DFT results

| Crystal | Symmetry | Case | Method | Remark | Result |
|---|---|---|---|---|---|
| the aqueous equilibrium [Y(H2O)8]³⁺ + HPO4²⁻ ⇌ [Y(HPO4)(H2O)8]⁺ | - | ligand, in any protonation state: phosphate | PBE0-D3(BJ)/SMD//B3LYP-D4 with no outer waters | the same calculation in ωB97M-V/SMD missed its lab check; the method's mean absolute error on like measurements is 8.8 log units | log10 of the binding constant at 25 °C 12.6 |
| amorphous SiO2 with 4.1×10¹⁴ OH/cm² | - | reaction O-H* + Ta(NMe2)5 → O-Ta(NMe2)4* + HNMe2 (Ta(NMe2)5 = pentakis(dimethylamido)tantalum) at a full inhibitor layer of (dimethylamino)trimethylsilane (bound by SiMe3(NMe2) + H* → SiC3H9* + C2H7N; 2.8 per nm²), 1.45 nm² cell | ωB97M-V//r2SCAN+rVV10 | not checked against measurements; one patch of a glass that a learned potential made; the slab has a lower form | reaction energy (from the separated reactants to the adsorbed products) 1.97 eV; reaction energy (from the separated reactants to the separated products) 1.19 eV |
| clean W(110) surface | - | reaction [C6H5N]H* + Hf(MeCp)2Me(OMe) → [C6H5N]Hf(MeCp)2(OMe)* + CH4 (Hf(MeCp)2Me(OMe) = methoxo(methyl)bis(methylcyclopentadienyl)hafnium) at a full inhibitor layer of aniline (bound by aniline → C6H6N* + ½ H2; 2.0 per nm²), 1.48 nm² cell | r2SCAN+rVV10 | a spectator ligand has slipped on or left its metal | reacting H-C distance at the transition state 1.36 Å; reacting Hf-N distance at the transition state 2.37 Å; reacting N-H distance at the transition state 1.36 Å; reacting Hf-C distance at the transition state 2.42 Å |
| otherwise H-passivated (110) surface of Si | - | band of the Ge-Si stretch of SiH3 bonded to Ge (mixed with the motion of the slab's own bonds; one mode per cell) at the reacting site after the step SiH4(g) → SiH3* + H* (at two bonded surface atoms (bare Ge and bare Ge)), 1.3 nm² cell | DFT (PBEsol) | not checked against measurements; the product may have lower forms | infrared intensity (per cell, field normal to the surface) 0.0 km/mol |
| amorphous HfO2 with 6.7×10¹⁴ OH/cm² | - | reaction O-H* + Hf(NMe2)4 → O-Hf(NMe2)3* + HNMe2 (Hf(NMe2)4 = tetrakis(dimethylamido)hafnium) at a full inhibitor layer of trimethoxy(phenyl)silane (bound by SiPh(OMe)3 + H* → SiC8H11O2* + CH4O; 2.5 per nm²), less one molecule per cell,, 1.19 nm² cell | rev-vdW-DF2//r2SCAN+rVV10 | not checked against measurements; a higher saddle may lie on the way; a surface atom is drawn up, over an unknown barrier; an unconfirmed saddle; one patch of a glass that a learned potential made; the reference layer relaxed to a lower form | transition-state energy (relative to the separated reactants) 0.13 eV; activation barrier (from the adsorbed state) 0.95 eV; shift of the transition-state energy by the inhibitor (inhibited less uninhibited surface, each at its best site) 1.80 eV |
| gas-phase reaction CrBr → Cr + Br | - | - | a collision-limit estimate on ωB97M(2)//PBE0-D3(BJ) | not checked against measurements | log10 of an upper bound on the high-pressure rate constant in s⁻¹ (200 °C) -21.9; log10 of an upper bound on the high-pressure rate constant in s⁻¹ (300 °C) -15.6; log10 of an upper bound on the high-pressure rate constant in s⁻¹ (400 °C) -11.1 |
| C_N substitutional defect at the 180° DW on (21-30) in wz-AlN | - | an IDB* with a kink every 2½ cells, whose step moves those kinks, charge -1, one defect per 123 Å² of wall | LDA on r2SCAN+rVV10 geometries | not checked against measurements | barrier for the same area of wall without the defect 1.448 eV |
| gas-phase reaction WHF5 → WF4 + HF | - | - | PBE0-D3(BJ) | not checked against measurements | activation enthalpy at 298 K (one step) 144.2 kJ/mol; activation entropy at 298 K and 1 bar (one step) 10 J/(mol K) |
| surface reaction CHNH_ads → CNH_ads + H_ads on IrAl(110), Al/Ir termination | - | - | RPBE//rev-vdW-DF2 | - | activation barrier from the adsorbed reactant 1.08 eV |
| H loss from cyclo[C(CHCH2)CHCHCHCH]* to the surface, giving cyclo[C(CHCH)CHCHCHCH]* + H*, on Ni(111) | - | - | RPBE//rev-vdW-DF2 | not checked against measurements | reaction energy (each species adsorbed separately) 0.09 eV |
| Ru(0001)-(2×2) with 0.25 ML of O in hcp sites | - | Si atom (in Cl2Si; bonded to 2 Cl, and to O and Ru of the surface) of reacted SiHCl3 (split into Cl2Si (on O and Ru), H (on Ru) and Cl (on Ru)), coverage 0.99 per nm² | r2SCAN on r2SCAN+rVV10 geometries | other products may be lower | Bader charge of Si (ground state) 2.31 e; Bader charge of Si (with the core hole, counting its charge) 1.73 e; adsorbate's gain of Bader electrons with the core hole (which overstates the charge transfer) 1.17 |
| gas-phase dissociation NbO(OMe) → Nb(OMe) + O | - | - | CCSD(T)//ωB97X-D3(BJ) | not checked against measurements; some of this molecule's thresholds have a large triples correction | bond dissociation energy at 0 K 7.66 eV |
| the gas-phase dissociation Ti(iPr)(OMe)3⁺ → Ti(OMe)3⁺ + iPr | - | - | ωB97M-V//ωB97X-D3(BJ) | not checked against measurements | dissociation energy at 0 K 1.45 eV |
| β-phase Si3N4(0001) covered by 6.0 OH and 6.0 NH per nm² | - | bis(ethylcyclopentadienyl)ruthenium adsorbed on a full inhibitor layer of (dimethylamino)trimethylsilane (bound by SiMe3(NMe2) + H* → SiC3H9* + C2H7N; 2.0 per nm²), less one molecule per cell,, 1.50 nm² cell, gas at 10 Pa | transition-state theory on optB88-vdW//r2SCAN+rVV10 | not checked against measurements; the slab has a lower form; with estimated vibrations | log10 of the equilibrium fractional coverage by the intact molecule, ignoring reactions (250 °C) -1.8 |
| polar orthorhombic ZrO2 | - | Au substitutional on Zr (AuZr) | HSE06 hybrid DFT | - | zero phonon line (hole capture at charge -2) 2.93 eV; relaxation energy (hole capture at charge -2) 1.24 eV; mean phonon energy (hole capture at charge -2) 62 meV; lower bound on the Huang Rhys factor (hole capture at charge -2) 20.2; classical barrier to nonradiative capture (hole capture at charge -2) 0.57 eV; emission peak if radiative (hole capture at charge -2) 1.68 eV |
| TiSi2 | Cmcm | 0.2 at.% excess Si | PBEsol + dilute-defect thermodynamics | the same calculation in r2SCAN missed its lab check on diffusion in compounds | effective activation energy at 300 °C of diffusion by the Si vacancy, formation plus migration (along b) 3.27 eV; effective activation energy at 300 °C of diffusion by the Si interstitial, formation plus migration (along b) 5.27 eV |
| pseudomorphic V on Al(111) | - | - | DFT (PBEsol) | the same calculation in r2SCAN+rVV10 missed its lab check on wetting | energy per atom to add monolayer 1 from the unstrained bulk metal (negative if it wets) 1.04 eV; energy per atom to add monolayer 2 from the unstrained bulk metal -0.21 eV; energy per atom to add monolayer 3 from the unstrained bulk metal 0.14 eV; change in surface energy from the first monolayer, against the bulk metal 2.39 J/m²; energy per atom to bury the first monolayer under the substrate's top layer -1.15 eV |
| ferroelectric LiNbO3 | R3c | interstitial Ni | r2SCAN meta-GGA | - | distance from the Ni atom to its nearest neighbour, O (charge +4) 1.86 Å; distance from the Ni atom to its nearest neighbour, O (charge +2) 2.02 Å; distance from the Ni atom to its nearest neighbour, O (charge +1) 2.00 Å; distance from the Ni atom to its nearest neighbour, O (charge 0) 1.81 Å |
| gas-phase dissociation O2 → O + O | - | parent molecule: oxygen | PBE0-D3(BJ)//ωB97X-D3(BJ) | not checked against measurements | bond dissociation energy at 0 K 5.28 eV |
| amorphous mixed oxide of indium, gallium and zinc in the atomic proportions 1:1:4 | - | O atom (bonded to 2 Ga and 2 Zn at 1.87 to 2.08 Å), defect-free, quenched sample 2 | r2SCAN meta-GGA | such values missed their lab check; a learned potential made the glass | quadrupole coupling C_Q of ¹⁷O -2.32 MHz; field-gradient asymmetry η 0.71 |
| an isolated pair of neutral C and Zr atoms | - | lowest electronic state found, relative to the separate atoms | scalar-relativistic r2SCAN | not checked against measurements; r2SCAN's free Zr atom has a configuration that isn't the lowest in CCSD(T) | interaction energy (1.3 Å apart) 2.435 eV; interaction energy (1.4 Å apart) -1.118 eV; interaction energy (1.5 Å apart) -3.141 eV |
| substrate-free Hf0.5Zr0.5O2 film 5 cation layers thick, cut parallel to the (111) plane of the monoclinic P21/c crystal | - | Hf and Zr in alternate planes, with 1 HCl taken up on each face per 49 Å² cell | LDA on r2SCAN+rVV10 geometries | not checked against measurements | surface energy (mean of both faces, relative to the crystal and free HCl at 0 K) 0.87 J/m2; energy relative to the bulk monoclinic (P21/c) phase and free HCl at 0 K 266.0 meV per cation; energy change from the bare film (per HCl taken up, negative if favorable) -2.166 eV |
| Pd2Be | I4/mmm | - | r2SCAN with spin–orbit coupling + Boltzmann transport | the same calculation in r2SCAN missed its lab check | phonon-limited resistivity at 295 K (along a) 2.97 μΩ cm; phonon-limited resistivity at 295 K (along c) 4.84 μΩ cm; phonon-limited resistivity at 295 K (averaged over directions) 3.41 μΩ cm |
| amorphous mixed oxide of indium, gallium and zinc in the atomic proportions 2:1:3 | - | In atom (bonded to 5 O; to 6 O without the defect; 2.48 Å from the defect) at an O vacancy (charge +2; the missing O was bonded to 2 In, 1 Ga and 1 Zn; nearest metals In at 2.4 Å, In at 2.5 Å, Zn at 2.6 Å, Ga at 2.8 Å and Zn at 2.9 Å) | r2SCAN meta-GGA | such values missed their lab check, which had only other elements; a learned potential made the glass | quadrupole coupling C_Q of ¹¹⁵In -226 MHz; field-gradient asymmetry η 0.66 |
| Mo | Im-3m, no. 229 | Fe diffusing by the vacancy mechanism, on Mo's site, paired with a vacancy of Mo | r2SCAN meta-GGA | not checked against measurements | migration barrier (in all three dimensions) 1.31 eV; top of the highest hop in which the guest moves (above the lowest guest-vacancy pair) 0.88 eV; solute-vacancy binding energy (positive if they attract) 0.07 eV |
| cation–anion co-doped tetragonal Hf0.5Zr0.5O2 (P42/nmc) with Ta on 3.12% of cation sites and N on 1.56% of anion sites | - | stress-free, one quasi-random Zr16Hf15TaO63N cell | HSE06 on r2SCAN+rVV10 geometries | the same calculation in r2SCAN+rVV10 missed its lab check | energy relative to the polar Pca21 phase 53.7 meV per formula unit |
| gaseous BMe2(OMe) | - | name: methoxydimethylborane | r2SCAN-D4//ωB97X-D3(BJ) | not checked against measurements | vertical ionization energy 9.92 eV; adiabatic ionization energy 9.23 eV |
| rutile TiO2 with 1 Ti replaced by Hf in a supercell of 8 formula units | - | (110) film clamped to the lattice of SnO2, space group Cm, the ideal rutile cell's axes a ≤ b | DFT-LDA | the same calculation in PBEsol on the r2SCAN+rVV10 structure missed its lab check; functionals give different space groups; for one orientation of the dopants | optical permittivity along a 6.52; optical permittivity along b 6.52; optical permittivity along c 7.15 |
| isolated neutral Mo–I atom pair | - | lowest electronic state found, spin-unrestricted | scalar-relativistic r2SCAN | - | expectation value of S² (0.35 Å apart) 0.76; expectation value of S² (0.4 Å apart) 0.76; expectation value of S² (0.45 Å apart) 3.82; expectation value of S² (0.5 Å apart) 8.76; expectation value of S² (0.6 Å apart) 3.76; expectation value of S² (0.7 Å apart) 0.77 |
| peroxo defect of charge +2 arising from hole self-trapping in noncrystalline In-Ga oxide (In:Ga molar ratio 1:1) | - | on atoms within a few Å of an O site at the top of the valence band, originally bonded to Ga at 1.88 Å, In at 2.06 Å, In at 2.08 Å | HISS | a learned potential made the glass; not checked against measurements, and a related check on crystals missed; one site in one model | transition level below conduction band (+2/0) 2.23 eV; transition level above valence band (+2/0) 1.34 eV |
| an O vacancy in amorphous In-Ga-Zn oxide (In:Ga:Zn = 1:4:1) | - | mean over O sites bonded to 1 In + 3 Ga | r2SCAN meta-GGA | a learned potential made the glass; not checked against measurements | energy relative to the average O site (charge +2) -0.23 eV |
| ligand-exchange equilibrium [Ta(C6H4O2)(OH)3(H2O)] + C6H6O2 ⇌ [Ta(C6H4O2)2(OH)(H2O)2] + H2O in water | - | ligand, in any protonation state: catecholate | r2SCAN-D4/SMD//B3LYP-D4 with no outer waters | not checked against measurements, and ωB97M-V/SMD's mean absolute error on binding constants is 8.1 log units | log10 of the equilibrium constant at 25 °C -0.7 |